HSE06 ΔSCF on r2SCAN+rVV10 geometries predicts that an O atom (bonded to O and Si of the surface) of adsorbed atomic O on amorphous SiO2 with a surface Si-CH3 density of 4.1 nm⁻² (coverage = 0.69/nm2) (remark: not checked against measurements; one small patch, and a learned potential made the glass; at best metastable, as a reacted form is lower; a bond of the surface opens; less sure, as electrons probably drifted into a level that the hole pulls down) has a core-level O 1s binding-energy shift (relative to O bonded to 2 H in gaseous H2O) of -1.67 eV.
HSE06 ΔSCF on r2SCAN geometries predicts that an O–Sn defect pair (O_N–Sn_Ga) in GaN (gallium mononitride) (charge 0, atom: O with 3 Ga at 1.89 to 1.91 Å, part of the defect) (remark: such values missed their lab check) has a core-level O 1s binding-energy shift (relative to O on N's site at charge +1) of -2.05 eV.